* HfZrZn4 in Immm, (100) surface, 6.4 Å film: r²SCAN+SOC mean density of states in a window of roughly ±0.2 eV centred on E<sub>F</sub> 0.942 states/eV per atom
* NiFe in I4<sub>1</sub>/amd, #141, (1 0 1) facet, film thickness 12.5 Å: DFT (PBEsol) mean density of states in a window of roughly ±0.2 eV centred on E<sub>F</sub> 1.113 states/eV per atom, spin polarization near E<sub>F</sub> -69.79 %, maximum spin magnetic moment on a single atom 2.824 μB
* TaWGe2Si2 in P4/mmm, (110) surface, 11.6 Å film: HSE12s+SOC (remark: doubtful) mean density of states in a window of roughly ±0.2 eV centred on E<sub>F</sub> 0.465 states/eV per atom
* Hf<sub>2</sub>PtGa<sub>2</sub> in C2/m, #12: DFT (PBEsol) mean density of states in a window of roughly ±0.2 eV centred on E<sub>F</sub> 0.661 states/eV per atom, Voigt–Reuss–Hill shear modulus 59.49 GPa, E<sub>Hill</sub> 157.6 GPa, Poisson's ratio ν<sub>H</sub> in the Hill approximation 0.325, polycrystalline longitudinal sound velocity 4.185 km s⁻¹, polycrystalline transverse sound velocity 2.132 km s⁻¹
* EuZn<sub>2</sub>Sn<sub>2</sub> in P4/nmm, #129, (1 0 0) facet, film thickness 9.1 Å: DFT (PBEsol) mean density of states in a window of roughly ±0.2 eV centred on E<sub>F</sub> 0.845 states/eV per atom, spin polarization near E<sub>F</sub> 68.23 %, maximum spin magnetic moment on a single atom 6.892 μB
* Ca<sub>4</sub>YIn<sub>5</sub> in P4/mmm, #123, (1 1 0) facet, film thickness 10.7 Å: DFT-LDA (remark: doubtful) mean density of states in a window of roughly ±0.2 eV centred on E<sub>F</sub> 0.702 states/eV per atom
* YFeB in P4/nmm, #129, (1 0 0) facet, film thickness 12.3 Å: r2SCAN meta-GGA (remark: doubtful) mean density of states in a window of roughly ±0.2 eV centred on E<sub>F</sub> 0.630 states/eV per atom, spin polarization near E<sub>F</sub> -25.90 %, maximum spin magnetic moment on a single atom 1.494 μB
* BaAuIn2Ge in I4mm, (100) surface, 9.3 Å film: DFT-LDA mean density of states in a window of roughly ±0.2 eV centred on E<sub>F</sub> 0.658 states/eV per atom
* BaMgAg, slab model of the (001) surface, thickness t ≈ 9 Å (ordered-cell indices), Eu substitution at the outermost Ba sites: HSE06 hybrid DFT (remark: doubtful) mean density of states in a window of roughly ±0.2 eV centred on E<sub>F</sub> 0.544 states/eV per atom
* Hf<sub>2</sub>TaNbGe<sub>2</sub> in Immm, #71, (1 0 0) facet, film thickness 5.7 Å: HSE03 mean density of states in a window of roughly ±0.2 eV centred on E<sub>F</sub> 0.899 states/eV per atom
* Sc2ZrO in Cmmm, (100) surface, 7.2 Å film: r²SCAN+D3(BJ)-ATM mean density of states in a window of roughly ±0.2 eV centred on E<sub>F</sub> 0.917 states/eV per atom
* Ir<sub>4</sub>Zn<sub>5</sub>, slab model of the (110) surface, ~11 Å thick ({100} of the parent cubic lattice), outermost Zn replaced by Li: HSE06 hybrid DFT mean density of states in a window of roughly ±0.2 eV centred on E<sub>F</sub> 0.569 states/eV per atom